Computed values

| compound | space group | case | method | remark | result |
|---|---|---|---|---|---|
| TaP | I4_1md | cleavage along the (100) plane, NbAs-type structure, a cut that shares one atomic plane's atoms between the two sides, with P outermost on one side and Ta and P on the other | r2SCAN | r2SCAN probably overstates the clean faces' magnetism | energy per unit area to pull the two half-crystals rigidly apart by 1.4 Å 4.629 J/m^2; energy per unit area to pull the two half-crystals rigidly apart by 1.9 Å 5.552 J/m^2; energy per unit area to pull the two half-crystals rigidly apart by 2.6 Å 6.050 J/m^2; energy per unit area to pull the two half-crystals rigidly apart by 3.6 Å 6.247 J/m^2; energy per unit area to pull the two halves far apart without relaxation 6.330 J/m^2 |
| Al2O3 | R-3c | cleavage through a sheet of Sc on Al sites in the (01-12) plane, corundum-type structure, 2.05 Sc per nm² or 1 per 2 primitive cells of the plane, neutral cell, cut between atomic planes 1.35 Å apart, with O outermost on both sides | r2SCAN | - | energy per unit area to pull the two half-crystals rigidly apart by 0.25 Å 0.566 J/m^2; energy per unit area to pull the two half-crystals rigidly apart by 0.4 Å 1.152 J/m^2; energy per unit area to pull the two half-crystals rigidly apart by 0.45 Å 1.354 J/m^2; energy per unit area to pull the two half-crystals rigidly apart by 0.65 Å 2.121 J/m^2; energy per unit area to pull the two half-crystals rigidly apart by 0.9 Å 2.910 J/m^2; energy per unit area to pull the two half-crystals rigidly apart by 1.4 Å 3.890 J/m^2 |
| PbSe | Fm-3m | cleavage along the (111) plane, cleaved between atomic layers 1.78 Å apart, one surface Se-terminated and the other Pb-terminated | r2SCAN | - | energy per unit area to pull the two half-crystals rigidly apart by 0.15 Å 0.032 J/m^2; energy per unit area to pull the two half-crystals rigidly apart by 0.3 Å 0.122 J/m^2; energy per unit area to pull the two half-crystals rigidly apart by 0.45 Å 0.256 J/m^2; energy per unit area to pull the two half-crystals rigidly apart by 0.6 Å 0.422 J/m^2; energy per unit area to pull the two half-crystals rigidly apart by 0.8 Å 0.674 J/m^2; energy per unit area to pull the two half-crystals rigidly apart by 0.96 Å 0.887 J/m^2 |
| InAs | F-43m | cleavage on the (111) plane, cut between atomic planes 2.65 Å apart, with In outermost on one side and As on the other | r2SCAN | - | energy per unit area to pull the two half-crystals rigidly apart by 0.15 Å 0.058 J/m^2; energy per unit area to pull the two half-crystals rigidly apart by 0.3 Å 0.195 J/m^2; energy per unit area to pull the two half-crystals rigidly apart by 0.45 Å 0.371 J/m^2; energy per unit area to pull the two half-crystals rigidly apart by 0.6 Å 0.564 J/m^2; energy per unit area to pull the two half-crystals rigidly apart by 0.8 Å 0.823 J/m^2; energy per unit area to pull the two half-crystals rigidly apart by 1.05 Å 1.127 J/m^2 |
| Ru | P63/mmc | cleavage through a sheet of Y on Ru sites in the (0001) plane, 3.95 Y per nm² or 1 per 4 primitive cells of the plane, neutral cell, cut between atomic planes 2.13 Å apart | r2SCAN | - | energy per unit area to pull the two half-crystals rigidly apart by 2.2 Å 4.549 J/m^2; energy per unit area to pull the two halves far apart without relaxation 5.045 J/m^2 |
| BN | F-43m | cleavage along the (100) plane, cleaved between atomic layers 0.90 Å apart, one surface B-terminated and the other N-terminated | r2SCAN | - | energy per unit area to pull the two half-crystals rigidly apart by 1.05 Å 13.987 J/m^2; energy per unit area to pull the two half-crystals rigidly apart by 1.4 Å 16.465 J/m^2; energy per unit area to pull the two half-crystals rigidly apart by 1.9 Å 17.690 J/m^2; energy per unit area to pull the two half-crystals rigidly apart by 2.6 Å 18.542 J/m^2; energy per unit area to pull the two half-crystals rigidly apart by 3.6 Å 18.798 J/m^2 |
| Rh | Fm-3m | decohesion at a (111) layer of interstitial oxygen atoms, 4.0 O atoms/nm² (1 per 4 primitive surface cells), charge-neutral supercell, cleaved between atomic layers 2.19 Å apart | r2SCAN | r2SCAN probably overstates the clean faces' magnetism | energy per unit area to pull the two half-crystals rigidly apart by 0.25 Å 0.384 J/m^2; energy per unit area to pull the two half-crystals rigidly apart by 0.38 Å 0.719 J/m^2; energy per unit area to pull the two half-crystals rigidly apart by 0.45 Å 0.903 J/m^2; energy per unit area to pull the two half-crystals rigidly apart by 0.65 Å 1.397 J/m^2; energy per unit area to pull the two half-crystals rigidly apart by 0.9 Å 1.898 J/m^2; energy per unit area to pull the two half-crystals rigidly apart by 1.4 Å 2.501 J/m^2 |
| Ir | Fm-3m | decohesion at a (111) layer of interstitial oxygen atoms, 3.91 O atoms/nm² (1 per 4 primitive surface cells), charge-neutral supercell, cleaved between atomic layers 2.22 Å apart | r2SCAN | - | energy per unit area to pull the two half-crystals rigidly apart by 2.2 Å 3.159 J/m^2; energy per unit area to pull the two halves far apart without relaxation 3.338 J/m^2 |
| Cu | Fm-3m | (100) cleavage with Mn replacing Cu atoms at the fracture plane, 3.92 Mn atoms/nm² (1 per 4 primitive surface cells), charge-neutral supercell, cleaved between atomic layers 1.79 Å apart | r2SCAN | - | energy per unit area to pull the two half-crystals rigidly apart by 2.2 Å 3.139 J/m^2; energy per unit area to pull the two halves far apart without relaxation 3.491 J/m^2 |
| CdSe | F-43m | cleavage on the (111) plane, cut between atomic planes 2.65 Å apart, with Cd outermost on one side and Se on the other | r2SCAN | - | energy per unit area to pull the two half-crystals rigidly apart by 0.15 Å 0.047 J/m^2; energy per unit area to pull the two half-crystals rigidly apart by 0.3 Å 0.158 J/m^2; energy per unit area to pull the two half-crystals rigidly apart by 0.45 Å 0.301 J/m^2; energy per unit area to pull the two half-crystals rigidly apart by 0.6 Å 0.457 J/m^2; energy per unit area to pull the two half-crystals rigidly apart by 0.8 Å 0.665 J/m^2; energy per unit area to pull the two half-crystals rigidly apart by 1.05 Å 0.906 J/m^2 |
| Co | P6_3/mmc | cleavage along the (10-11) plane, split where the atomic layer spacing is 1.56 Å | PBEsol | - | energy per unit area to pull the two half-crystals rigidly apart by 1.05 Å 3.298 J/m^2; energy per unit area to pull the two half-crystals rigidly apart by 1.4 Å 4.199 J/m^2; energy per unit area to pull the two half-crystals rigidly apart by 1.9 Å 5.007 J/m^2; energy per unit area to pull the two half-crystals rigidly apart by 2.6 Å 5.530 J/m^2; energy per unit area to pull the two half-crystals rigidly apart by 3.6 Å 5.744 J/m^2; energy per unit area to pull the two halves far apart without relaxation 5.783 J/m^2 |